First-principles data

At the DFT (r2SCAN) level, a fluorine–carbon defect pair (F_O–C_Al) in sapphire (Al2O3) (charge +3, C1 symmetry, local vibrational mode: the highest of 3) (remark: its lab check passed, but had no case like this) shows a harm. freq. of 1402 cm^-1 and a harmonic wavenumber ν̃ with the defect's carbon-12 atom replaced by carbon-13 of 1361 cm^-1.
At the PBEsol on r2SCAN geometries level, Cr migration by the vacancy mechanism in ZrC (Fm-3m) (on Zr's site, paired with a vacancy of Zr) (remark: the same calculation in r2SCAN missed its lab check; a lower path may be missing) shows an activation energy for diffusion with a frozen-in vacancy concentration of 3.60 eV.
At the LAK on r2SCAN geometries level, a Ga atom (bonded to 4 O at 1.83 to 1.88 Å) in amorphous In-Ga-Zn oxide (In:Ga:Zn = 1:3:2) (defect-free, quenched sample 8) (remark: such values missed their lab check; a learned potential made the glass) shows a ⁷¹Ga NMR quadrupolar coupling parameter C_Q of 11.3 MHz.
According to r2SCAN on HSE06 geometries, a scandium–gallium defect pair (Sc_Zr–Ga_Zr) in monoclinic ZrO2 (charge -1, spin 1/2, about C1 symmetry, nucleus: Ga with 6 O at 1.92 to 2.11 Å, part of the defect, 2.11 Å from the atom with the most spin) (remark: this charge is never the stable one; the isotropic part lacks core polarization; in a test radical the isotropic part was over 25% off the all-electron value) has an isotropic hyperfine parameter a(⁶⁹Ga) of -55.2 MHz and a ⁶⁹Ga anisotropic hyperfine parameter b (A∥ = a + 2b) of -1.15 MHz.
At the LAK ΔSCF on r2SCAN geometries level, a Zn atom (neighbours O at 1.93, 1.94, 1.98 and 2.43 Å; nearest metal Zn at 2.92 Å; 3.85 Å from the defect) at an O vacancy (charge +2; the missing O was bonded to 3 In and 1 Zn; nearest metals Zn at 2.1 Å, In at 2.2 Å, In at 2.4 Å, In at 2.6 Å and In at 3.5 Å) in non-crystalline In–Ga–Zn oxide with [In]:[Ga]:[Zn] = 2:1:3 (remark: not checked against measurements; a learned potential made the glass; includes a lasting rearrangement of the glass; without the cell's charged background, about 0.2 eV higher per unit of positive charge) shows a Zn 2p binding energy relative to the average for zinc in the defect-free film of 0.38 eV.
At the ωB97X-D3(BJ) level, the gas-phase protolysis RuH2(O)F2 + H2 → RuH3(O)F + HF shows a reactive hydrogen–hydrogen bond length in the second reactant of 0.76 Å and a Mayer bond order of the reacting H–H bond in the second reactant of 1.00.
According to RPBE//rev-vdW-DF2, CH3OH* → CH3O* + H* on Ru(0001) at an hfac precoverage of 1.3 nm⁻² (1.59 nm² cell, hfac: hexafluoroacetylacetonate) (remark: the barrier may be too high, as the path starts above the reactants' lowest state; the clean surface's cell may differ in width) has a difference in gas-referenced transition-state energy between the covered and clean surfaces (covered − clean) of 0.00 eV.
At the HSE06 on r2SCAN geometries level, an O atom (neighbours Ga at 1.88 Å (which has 3 O), In at 2.10 Å (5 O), In at 2.15 Å (5 O); 3.01 Å from the defect) at an O vacancy with one H 2.3 Å away (charge -1; as H on metal; the missing O was bonded to 1 In and 2 Ga; the metals nearest to the vacant site are Ga at 1.7 Å, In at 1.7 Å, Ga at 2.2 Å, Zn at 3.2 Å and In at 3.2 Å) in amorphous In-Ga-Zn oxide (In:Ga:Zn = 2:1:1) (remark: such values missed their lab check; a learned potential made the glass; it may ionize in a larger cell; metals trap two of the electrons, and in HSE06 such forms are almost never as stable as charge +1) shows a ¹⁷O quadrupolar coupling constant C_Q of 4.68 MHz and an EFG asymmetry parameter η of 0.42.